Calculated properties

Q: What does DFT (r2SCAN) give for the (210) surface of PdGa [P213]?
A: The vacuum work function is 4.70 eV.

Q: What does r²SCAN+rVV10 give for tetragonal AlPS4 [P-42c]?
A: The formation energy is -0.69 eV/atom.

Task: estimate the hybrid DFT (HSE06) result for orthorhombic SnTaO3N [Amm2].
Answer: calculated band gap 2.62 eV

Task: estimate the DFT (r2SCAN) result for monoclinic Y3HfInAlSi4 [Pm].
Answer: B0 91 GPa